First-principles data

PBEsol gives PbMg₃Se₄ [I4̄2m] a static k value of 9.0.

PBEsol gives Ta₂LuLaO₈ [C2] a static k value of 21.8.

PBEsol gives lithium orthotantalate (Li₃TaO₄) [C2/m] (biaxial ε∥ = -2%, (001) plane) a static k value of 25.6.

PBEsol predicts that Al₄MgAs₄Se [R3m] (in the unit cell of CdAl₄As₄Se) has a static k value of 11.1.

r2SCAN gives Rb4I3BrF4 [Amm2] (+1% uniaxial strain along [001]) a static k value of 8.8.

r2SCAN gives scandium(III) selenide (Sc₂Se₃) [Fddd] (remark: doubtful) a static k value of 21.3.

PBEsol gives LiSc2TaO6 [R3] a static k value of 19.8.

r2SCAN predicts that CuFrS [Cmcm] has a static k value of 7.4.